At the DD-r2SCAN level, Ta on Hf's site in HfO2 (Pca21) (net spin 1 μB at charge 0 and 2 μB at charge -1) (remark: such values missed their lab check) shows a vertical emission energy if radiative (electron capture at charge 0) of 0.50 eV, a vertical photoionization energy (electron release from charge -1) of 2.31 eV, a vertical emission energy if radiative (hole capture at charge -1) of 4.57 eV and a vertical photoionization energy (hole release from charge 0) of 6.37 eV.